Sn3TeSe5 [P3m1] | BEEF-vdW | calculated band-gap energy: 0.0 eV
AuCu5In2 [I4/mmm] | PBEsol+D3(BJ) | calculated band-gap energy: 0.0 eV
CsGdO2 [P63/mmc] | RS-DDH | calculated band-gap energy: 4.5 eV
Ca2AuP [Fm-3m] | r2SCAN+D3(BJ) | calculated band-gap energy: 0.6 eV